Computed values

monoclinic YAl₄GaN₆ [C2, #5]
functional: r²SCAN
average volume per atom: 9.6 Å3/atom

trigonal Ru₃CoAl₆ [P3m1, #156]
functional: MS2
density of states within about 0.4 eV of the Fermi energy: 0.546 states/eV per atom